[DFT (PBEsol)] YNbO4 [No. 4], +2.25% uniaxial strain along [001]: cell length a = 5.145 Å, b-axis lattice constant = 5.152 Å, c-axis length = 5.456 Å, calculated density = 5.705 g/cm^3, average nearest-neighbor distance ⟨d_NN⟩ = 2.013 Å, shortest bond length from Nb to its first coordination sphere = 1.906 Å [experiment: unstrained YNbO4 (β-fergusonite, C2/c): density 5.57 g/cm³ (calculated from cell)]